First-principles data

2H-niobium diselenide; r2SCAN+rVV10; width of the hyperbolic range of photon energy 0.00 eV; chroma C* 6; lightness L* 66; redness a* -1; yellowness b* -6; least plasma energy over polarisations 1.42 eV
Y<sub>4</sub>NiZn<sub>3</sub> (Im-3m, cubic); r2SCAN; width of the hyperbolic range of photon energy 0.00 eV; chroma C* 4; lightness L* 74; redness a* 0.00; yellowness b* 4; least plasma energy over polarisations 3.58 eV
AgTi2Si2N5 (P-3m1); r2SCAN+rVV10; width of the hyperbolic range of photon energy 1.13 eV; chroma C* 19; lightness L* 54; redness a* 16; yellowness b* 11; least plasma energy over polarisations 0.49 eV
Ca<sub>2</sub>In (Pnma, orthorhombic); r2SCAN; width of the hyperbolic range of photon energy 0.00 eV; chroma C* 4; lightness L* 81; redness a* -3; yellowness b* 2; least plasma energy over polarisations 1.66 eV
Zr4PdZn (I422); r2SCAN; width of the hyperbolic range of photon energy 0.00 eV; chroma C* 4; lightness L* 81; redness a* 1; yellowness b* 4; least plasma energy over polarisations 2.84 eV
BaSrBi<sub>2</sub> (Pmma, orthorhombic); r2SCAN; width of the hyperbolic range of photon energy 2.42 eV; chroma C* 5; lightness L* 71; redness a* -4; yellowness b* 4; least plasma energy over polarisations 0.78 eV
bismuth antimonide (Amm2, orthorhombic); r2SCAN; width of the hyperbolic range of photon energy 0.12 eV; chroma C* 5; lightness L* 88; redness a* 0.00; yellowness b* 5; least plasma energy over polarisations 3.85 eV
Pd<sub>2</sub>Te<sub>4</sub>Se<sub>3</sub> (P3m1, trigonal); r2SCAN+rVV10; width of the hyperbolic range of photon energy 0.00 eV; chroma C* 1; lightness L* 87; redness a* 1; yellowness b* 0.00; least plasma energy over polarisations 2.87 eV
Lu3Si5 (P-62m); r2SCAN; width of the hyperbolic range of photon energy 0.00 eV; chroma C* 2; lightness L* 80; redness a* 0.00; yellowness b* -2; least plasma energy over polarisations 3.73 eV
BaPdAl (Pbcm); r2SCAN; width of the hyperbolic range of photon energy 0.00 eV; chroma C* 9; lightness L* 81; redness a* -2; yellowness b* 9; least plasma energy over polarisations 1.64 eV
Li<sub>2</sub>BC (P-6m2, hexagonal); r2SCAN+rVV10; width of the hyperbolic range of photon energy 1.24 eV; chroma C* 45; lightness L* 73; redness a* -6; yellowness b* 44; least plasma energy over polarisations 0.86 eV
In<sub>4</sub>TaMoS<sub>4</sub> (P-6m2, hexagonal); r2SCAN; width of the hyperbolic range of photon energy 0.23 eV; chroma C* 12; lightness L* 79; redness a* 6; yellowness b* 10; least plasma energy over polarisations 1.47 eV
beta-BaZn2As2 (I4/mmm); r2SCAN; width of the hyperbolic range of photon energy 0.00 eV; chroma C* 5; lightness L* 70; redness a* -1; yellowness b* -5; share of sunlight that a flat surface absorbs 63 %
SrHg<sub>2</sub>Al<sub>2</sub> (I4/mmm, tetragonal); r2SCAN; width of the hyperbolic range of photon energy 0.00 eV; chroma C* 2; lightness L* 83; redness a* -1; yellowness b* 1; least plasma energy over polarisations 5.20 eV
Y<sub>2</sub>Mg<sub>4</sub>Cd<sub>2</sub>Te (I4/mmm, tetragonal); r2SCAN; width of the hyperbolic range of photon energy 0.00 eV; chroma C* 3; lightness L* 87; redness a* -2; yellowness b* -3; least plasma energy over polarisations 3.83 eV
AuSb<sub>7</sub>Te (P3m1, trigonal); r2SCAN; width of the hyperbolic range of photon energy 0.00 eV; chroma C* 1; lightness L* 89; redness a* 0.00; yellowness b* 1; least plasma energy over polarisations 3.80 eV
YMg2Ni (Cmcm); r2SCAN; width of the hyperbolic range of photon energy 0.00 eV; chroma C* 3; lightness L* 86; redness a* 0.00; yellowness b* 3; least plasma energy over polarisations 2.78 eV
Li<sub>2</sub>Cd<sub>3</sub> (P4/mbm, tetragonal); r2SCAN; width of the hyperbolic range of photon energy 0.00 eV; chroma C* 1; lightness L* 93; redness a* 0.00; yellowness b* 1; least plasma energy over polarisations 5.75 eV
Mg4Pt5ZnGe5 (Pnma); r2SCAN; width of the hyperbolic range of photon energy 0.00 eV; chroma C* 5; lightness L* 77; redness a* 4; yellowness b* 2; least plasma energy over polarisations 3.58 eV
KCdTl (Imma); r2SCAN; width of the hyperbolic range of photon energy 0.00 eV; chroma C* 6; lightness L* 91; redness a* -1; yellowness b* 6; least plasma energy over polarisations 3.89 eV
Ca<sub>4</sub>In<sub>2</sub>N (I4<sub>1</sub>/amd, tetragonal); r2SCAN+rVV10; width of the hyperbolic range of photon energy 0.17 eV; chroma C* 4; lightness L* 74; redness a* 4; yellowness b* 2; least plasma energy over polarisations 1.49 eV
ThZrSb<sub>2</sub>Te<sub>2</sub> (Imm2, orthorhombic); r2SCAN+D4; width of the hyperbolic range of photon energy 0.00 eV; chroma C* 1; lightness L* 71; redness a* 0.00; yellowness b* -1; share of sunlight that a flat surface absorbs 55 %
Ba<sub>2</sub>Sb (I4/mmm, tetragonal); r2SCAN+rVV10; width of the hyperbolic range of photon energy 0.27 eV; chroma C* 2; lightness L* 66; redness a* -2; yellowness b* 0.00; least plasma energy over polarisations 0.54 eV
MoSi (P4/nmm); r2SCAN; width of the hyperbolic range of photon energy 0.00 eV; chroma C* 4; lightness L* 78; redness a* 0.00; yellowness b* 4; least plasma energy over polarisations 3.48 eV
Ti<sub>2</sub>Nb<sub>3</sub> (I4/mmm, tetragonal); r2SCAN; width of the hyperbolic range of photon energy 0.00 eV; chroma C* 4; lightness L* 76; redness a* 4; yellowness b* -1; least plasma energy over polarisations 4.64 eV
SrSnP (P4/nmm); r2SCAN; width of the hyperbolic range of photon energy 0.59 eV; chroma C* 12; lightness L* 70; redness a* -3; yellowness b* 12; least plasma energy over polarisations 1.79 eV
SrBi3 (Pm-3m); r2SCAN; width of the hyperbolic range of photon energy 0.00 eV; chroma C* 2; lightness L* 89; redness a* 1; yellowness b* 1; least plasma energy over polarisations 6.56 eV
trigonal ScHg4H3 (P3m1); r2SCAN+rVV10; width of the hyperbolic range of photon energy 0.00 eV; chroma C* 5; lightness L* 80; redness a* 4; yellowness b* -3; share of sunlight that a flat surface absorbs 44 %
MgZrCu<sub>2</sub> (Fm-3m, cubic); r2SCAN; width of the hyperbolic range of photon energy 0.00 eV; chroma C* 2; lightness L* 73; redness a* -2; yellowness b* 0.00; least plasma energy over polarisations 4.34 eV
SrPd3 (Pm-3m); r2SCAN; width of the hyperbolic range of photon energy 0.00 eV; chroma C* 18; lightness L* 77; redness a* 0.00; yellowness b* 18; least plasma energy over polarisations 3.99 eV
Tl<sub>3</sub>TaSe<sub>2</sub> (P-6m2, hexagonal); r2SCAN+rVV10; width of the hyperbolic range of photon energy 0.00 eV; chroma C* 1; lightness L* 79; redness a* 1; yellowness b* 1; least plasma energy over polarisations 2.77 eV
Li<sub>2</sub>Hg<sub>2</sub>Al (R-3m, rhombohedral); r2SCAN; width of the hyperbolic range of photon energy 0.00 eV; chroma C* 6; lightness L* 87; redness a* -1; yellowness b* 6; least plasma energy over polarisations 4.87 eV